First-principles data

With HSE06 hybrid DFT, we obtain for interstitial H in bixbyite In2O3 [Ia-3] (charge +1) a distance from H to O (the 3rd to 4th nearest O) of 2.57 Å, a stretching force constant between H and O (the 3rd to 4th nearest O) of -0.5 eV/Å², a distance from H to In (the 2nd nearest In) of 2.57 Å, a stretching force constant between H and In (the 2nd nearest In) of 1.8 eV/Å², a distance from H to In (the 3rd nearest In) of 2.59 Å and a stretching force constant between H and In (the 3rd nearest In) of 1.7 eV/Å².

With r2SCAN meta-GGA, we obtain for interstitial H in MgO [Fm-3m] (charge +1) a distance from H to O (the nearest O) of 0.98 Å, a stretching force constant between H and O (the nearest O) of 42.5 eV/Å², a distance from H to Mg (the 3 nearest Mg) of 1.92 Å, a stretching force constant between H and Mg (the 3 nearest Mg) of 3.9 eV/Å², a distance from H to O (the 2nd to 4th nearest O) of 2.18 Å and a stretching force constant between H and O (the 2nd to 4th nearest O) of -0.8 eV/Å².

With HSE06 hybrid DFT, we obtain for H at an interstitial site (H_i) in alpha-gallium(III) oxide (defect charge of +1) a distance from H to O (the nearest O) of 0.99 Å, a stretching force constant between H and O (the nearest O) of 38.4 eV/Å², a distance from H to O (the 2nd nearest O) of 1.76 Å, a stretching force constant between H and O (the 2nd nearest O) of -1.9 eV/Å², a distance from H to Ga (the nearest Ga) of 2.11 Å and a stretching force constant between H and Ga (the nearest Ga) of 3.3 eV/Å².

Calculations on H at an interstitial site (H_i) in rhombohedral indium gallium zinc oxide [#160] (ordered structure, +1 charge state) with HSE06 hybrid DFT (remark: its small supercell probably lowers the symmetry) yield a distance from H to O (the nearest O) of 0.97 Å, a distance from H to O (the 2nd to 3rd nearest O) of 2.19 Å, a distance from H to Zn (the 2 nearest Zn) of 2.20 Å, a distance from H to Zn (the 3rd nearest Zn) of 2.24 Å, a distance from H to O (the 4th nearest O) of 2.28 Å and a distance from H to In (the nearest In) of 2.39 Å.

Calculations on interstitial H in monoclinic ZrO2 [P21/c] (charge +1) with DFT (PBEsol) yield a distance from H to O (the nearest O) of 0.99 Å, a stretching force constant between H and O (the nearest O) of 36.3 eV/Å², a distance from H to O (the 2nd nearest O) of 1.88 Å, a stretching force constant between H and O (the 2nd nearest O) of -1.1 eV/Å², a distance from H to O (the 3rd nearest O) of 2.25 Å and a stretching force constant between H and O (the 3rd nearest O) of -0.6 eV/Å².

Calculations on substitutional H on the O site (H_O) in alpha-beryllium oxide (relaxed off-site H, interstitial–vacancy-like configuration, defect charge -1) with r2SCAN meta-GGA yield a distance from H to O (the 3rd to 4th nearest O among the neighbors of H and of its starting site) of 2.03 Å, a stretching force constant between H and O (the 3rd to 4th nearest O among the neighbors of H and of its starting site) of 4.5 eV/Å², a distance from H to O (the 5th nearest O among the neighbors of H and of its starting site) of 2.14 Å, a stretching force constant between H and O (the 5th nearest O among the neighbors of H and of its starting site) of 3.4 eV/Å², a distance from H to Be (the 4th nearest Be among the neighbors of H and of its starting site) of 2.91 Å and a stretching force constant between H and Be (the 4th nearest Be among the neighbors of H and of its starting site) of 0.2 eV/Å².